{"compound": "BaLaN₃Si", "space_group": "Cmce, No. 64", "method": "r2SCAN", "enthalpy of formation [eV atom⁻¹]": -1.34}
{"compound": "AgAsGa₂S₂", "space_group": "P4̄m2, No. 115", "method": "HSE06", "enthalpy of formation [eV atom⁻¹]": -0.54}
{"compound": "BiPo2Te3", "space_group": "Cmcm", "method": "r2SCAN+rVV10", "enthalpy of formation [eV atom⁻¹]": -0.03}
{"compound": "PtSSn", "space_group": "R3, No. 146", "method": "r2SCAN", "enthalpy of formation [eV atom⁻¹]": -0.63}
{"compound": "HfO₆P₂", "space_group": "Pa3̄, No. 205", "method": "r2SCAN", "enthalpy of formation [eV atom⁻¹]": -2.79}
{"compound": "RhSn", "space_group": "P6/mmm, No. 191", "method": "PBEsol", "enthalpy of formation [eV atom⁻¹]": -0.47}
{"compound": "NiO₅Sr₂Ti", "space_group": "P4/mmm, No. 123", "method": "r2SCAN+rVV10", "enthalpy of formation [eV atom⁻¹]": -2.90}
{"compound": "In₄O₅W", "space_group": "I4/m, No. 87", "method": "r2SCAN+rVV10", "enthalpy of formation [eV atom⁻¹]": -1.49}
{"compound": "B₂K₂OS₄", "space_group": "Pbcn, No. 60", "method": "HSE06", "enthalpy of formation [eV atom⁻¹]": -1.17}
{"compound": "In₄S₃", "space_group": "Pnnm, No. 58", "method": "r2SCAN", "enthalpy of formation [eV atom⁻¹]": -0.59}
{"compound": "GeNi₇O₁₂", "space_group": "P1, No. 1", "method": "r2SCAN+U", "enthalpy of formation [eV atom⁻¹]": -1.13}
{"compound": "MgMnF4", "space_group": "P2/c", "method": "r2SCAN+U", "enthalpy of formation [eV atom⁻¹]": -3.39}
{"compound": "Bi₅Na₁₁O₁₁", "space_group": "Cm, No. 8", "method": "r2SCAN+rVV10", "enthalpy of formation [eV atom⁻¹]": -1.41}
{"compound": "HfNb7Mo4", "space_group": "P-3m1", "method": "PBEsol", "enthalpy of formation [eV atom⁻¹]": -0.07}
{"compound": "Hg₃Mo₈Se₁₆", "space_group": "R3̄m, No. 166", "method": "r2SCAN+rVV10", "enthalpy of formation [eV atom⁻¹]": -0.65}
{"compound": "dinickel silicide", "space_group": "P6̄2m, No. 189", "method": "r2SCAN", "enthalpy of formation [eV atom⁻¹]": -0.53, "experimental value": "Ni2Si (anti-PbCl2 type, low-temperature form, Pnma): formation enthalpy = -132 kJ/mol (298 K)"}